With rev-vdW-DF2, we obtain for the reaction Ta(HN(CH3)2)(N(CH3)2)N* → Ta(N(CH3)2)N* + HN(CH3)2* on N-terminated ε-TaN(10-11) (remark: this method puts whole depositions too far uphill) a surface reaction energy ΔE, each adsorbate in its own cell of -0.09 eV.
With PBEsol ΔSCF on r²SCAN+rVV10 geometries, we obtain for an F atom (bonded to B; one of 2 alike) of intact adsorbed BF3 on Mo(110), with half a layer of O in threefold hollows (2×1) (coverage 0.89 per nm²) (remark: not checked against measurements) a BE(F 1s) + Φ(adsorbate-free surface) − BE(F 1s, F bonded to B in BF3 gas) of -3.89 eV.
Calculations on tetrakis(ethylmethylamido)hafnium adsorbed on a full inhibitor layer of (dimethylamino)trimethylsilane (bound by SiMe3(NMe2) → SiC5H14N* + ½ H2; 2.0 per nm²), less one molecule per cell, on clean (110) surface of tungsten (1.48 nm² periodic slab model) with transition-state theory on rev-vdW-DF2//r²SCAN+rVV10 (remark: not checked against measurements; with estimated vibrations) yield an Arrhenius E_des for intact molecular desorption at 250 °C of 1.75 eV, a common logarithm of k_des in s⁻¹ for the molecularly adsorbed species leaving intact at 150 °C of 3.3, a common logarithm of k_des in s⁻¹ for the molecularly adsorbed species leaving intact at 250 °C of 7.3 and a common logarithm of k_des in s⁻¹ for the molecularly adsorbed species leaving intact at 350 °C of 10.0.
With RPBE-D3//r²SCAN+rVV10, we obtain for tBuOH adsorbed on bare monoclinic HfO2(-111) (coverage 0.76 per nm², reacted: split into C4H9O (on Hf) and H (on O), 1 O-H bond opened) (remark: other products may be lower) an E_ads for reactive adsorption from the gas phase (negative if exothermic) of -1.52 eV.
With r²SCAN on r²SCAN+rVV10 geometries, we obtain for Hf_Al at the 180° (21-30) domain wall in wurtzite AlN (charge state +1, one defect per 82 Å² of an IDB* kinked every 2½ cells, wall step displacing the kinks, +2% biaxial strain perpendicular to the polarization) (remark: not checked against measurements) an activation energy for motion of an equal area of pristine domain wall of 0.843 eV.
Calculations on the reaction AsH2C(CH3)3(g) → AsHC(CH3)3* + H* (dissociative adsorption; AsHC(CH3)3 goes to the Si atom and H to the Ge atom) at the two atoms of one dimer (bare Si and bare Ge) on clean (001) surface of silicon with 2×1 periodicity (2.36 nm² simulation cell) with r²SCAN+rVV10 yield a d(As–Si) at the TS (bond formed) of 2.38 Å, a d(H–Ge) at the TS (bond formed) of 2.04 Å, a TS bond length of the As–H bond that is cleaved of 1.68 Å and a lower bound on ν‡ (imaginary mode, absolute value) of 724 cm⁻¹.
With r²SCAN-D4//ωB97X-D3(BJ), we obtain for the gas-phase dissociative electron attachment e⁻ + GeH2(tBu) → GeH(tBu) + H⁻ (remark: not checked against measurements) a 0 K thermochemical threshold energy of 1.90 eV.
With DFT (r2SCAN), we obtain for an O atom (bonded to 2 In and 1 Ga; to 3 In and 1 Ga without the defect; 1.84 Å from the defect) at interstitial H (charge -1; as a hydroxyl; nearest metals In at 2.5 Å, Zn at 2.6 Å, In at 2.6 Å, Ga at 2.8 Å and Zn at 2.8 Å) in amorphous InGaZnO4 quenched at 3 K/ps (remark: such values missed their lab check; a learned potential made the glass; it may ionize in a larger cell; metals trap two of the electrons, and in HSE06 such forms are almost never as stable as charge +1) a ¹⁷O quadrupolar coupling constant C_Q of 2.98 MHz and a η_Q of 0.39.